- InC in P63/mmc, No. 194, (0001) surface, 5.0 Å thick: DFT (r2SCAN) (remark: doubtful: it includes the strain energy of another functional's geometry) E_surf 0.51 J m-2
- GaAl2As3 in P3m1, No. 156, (11-20) surface, 4.0 Å thick: DFT (PBE) (remark: doubtful: it includes the strain energy of another functional's geometry) E_surf 0.57 J m-2
- Zn2SiO4 in Pbam, No. 55, (010) surface, 9.4 Å thick: rigid-ion Morse (force field) E_surf 1.62 J m-2
- B1 AlN, (110) surface, 7.2 Å thick: MEAM (force field) E_surf 2.72 J m-2